Simulation summary

rhombohedral TiZr3Hf3N8 in R-3m, neutral Zr antisite on the Hf site, 30-atom supercell; LDA; electronic density of states near the Fermi level (within about 0.4 eV) 0.241 states/eV per atom
LiIrF6 in R-3, Mg substituting for Li, 1 in 4; r2SCAN+D3(BJ) (remark: doubtful: the run may have ended in a false, metastable or unconverged electronic or spin state); electronic density of states near the Fermi level (within about 0.4 eV) 0.335 states/eV per atom; spin polarization near the Fermi level -97.45 %
rhombohedral Hf6NO in R-3, neutral N vacancy, 32-atom supercell; r2SCAN+SOC; electronic density of states near the Fermi level (within about 0.4 eV) 0.471 states/eV per atom
tetragonal Sn2Pd9Hf in P4/mmm, Al dopant on a Sn site, substitution level 1/4; HSE06; electronic density of states near the Fermi level (within about 0.4 eV) 0.164 states/eV per atom
TiMo3S2Se6 in Cm; PBEsol; electronic density of states near the Fermi level (within about 0.4 eV) 0.347 states/eV per atom
monoclinic In4Se3S2 in C2/m; LDA; electronic density of states near the Fermi level (within about 0.4 eV) 0.249 states/eV per atom
tetragonal Mo6VTa in P4/mmm, Sc dopant on a Ta site, substitution level 1/4; r2SCAN+SOC; electronic density of states near the Fermi level (within about 0.4 eV) 0.562 states/eV per atom
tetragonal PdPt2Cr in P4/mmm; HISS; electronic density of states near the Fermi level (within about 0.4 eV) 0.534 states/eV per atom; spin polarization near the Fermi level 52.82 %; largest local magnetic moment (spin contribution) 3.614 Bohr magnetons
orthorhombic Ag2FeLa5 in Pbam; r2SCAN; electronic density of states near the Fermi level (within about 0.4 eV) 1.084 states/eV per atom
Sc3FeC3 in Cmcm; PBEsol; electronic density of states near the Fermi level (within about 0.4 eV) 0.616 states/eV per atom; spin polarization near the Fermi level 0.31 %; largest local magnetic moment (spin contribution) 0.277 Bohr magnetons
orthorhombic Ni3Fe5B4 in Amm2; r2SCAN; electronic density of states near the Fermi level (within about 0.4 eV) 0.569 states/eV per atom; spin polarization near the Fermi level -36.56 %; largest local magnetic moment (spin contribution) 2.437 Bohr magnetons
Ru2Rh3CoAl6 in I4/mmm, neutral Co-on-Rh antisite (site 1 of 2), 24-atom cell; PBEsol (remark: doubtful); electronic density of states near the Fermi level (within about 0.4 eV) 0.338 states/eV per atom
cubic CaBa7 in Fm-3m; PBEsol; electronic density of states near the Fermi level (within about 0.4 eV) 1.667 states/eV per atom
cubic RuTiBa2O6 in Fm-3m; PBEsol+SOC; electronic density of states near the Fermi level (within about 0.4 eV) 0.313 states/eV per atom; largest local magnetic moment (spin contribution) 1.300 Bohr magnetons; maximum absolute local orbital moment 0.020 Bohr magnetons
tetragonal Sn2AgLa5 in I4/mmm; r2SCAN; electronic density of states near the Fermi level (within about 0.4 eV) 1.023 states/eV per atom
monoclinic SnSi7 in P21/m; r2SCAN+SOC; electronic density of states near the Fermi level (within about 0.4 eV) 0.115 states/eV per atom
orthorhombic W4Ge3Si5 in Amm2, Al dopant on a Si site (next to 3 Ge, 2 Si and 5 W), 5% Al doping; MS-B86bl; electronic density of states near the Fermi level (within about 0.4 eV) 0.200 states/eV per atom
MnFe6CoB4 in Cmm2, neutral C interstitial, 36-atom cell; r2SCAN+rVV10; electronic density of states near the Fermi level (within about 0.4 eV) 0.469 states/eV per atom; spin polarization near the Fermi level -34.52 %; total magnetization of the cell 52.25 Bohr magnetons; largest local magnetic moment (spin contribution) 2.798 Bohr magnetons
trigonal In3Sr9O2 in P-3m1; WC; electronic density of states near the Fermi level (within about 0.4 eV) 0.814 states/eV per atom
tetragonal PdPt2Ti2 in P4/mbm; rMS-RPBEl; electronic density of states near the Fermi level (within about 0.4 eV) 0.617 states/eV per atom
rhombohedral AlPtCaSr in R3m, Au dopant on a Pt site, 7.69% Au doping; r2SCAN; electronic density of states near the Fermi level (within about 0.4 eV) 0.750 states/eV per atom
GdTe3, two-dimensional (2D) nanosheet; PBEsol; electronic density of states near the Fermi level (within about 0.4 eV) 0.334 states/eV per atom; largest local magnetic moment (spin contribution) 6.970 Bohr magnetons
trigonal BiPdSe in P3m1, neutral N interstitial, 27-atom supercell; r2SCAN+SOC; electronic density of states near the Fermi level (within about 0.4 eV) 0.452 states/eV per atom
La4GaSn3 in Pmm2, Pb substituting for Sn (site 2 of 3), 1 in 12; PBEsol; electronic density of states near the Fermi level (within about 0.4 eV) 0.863 states/eV per atom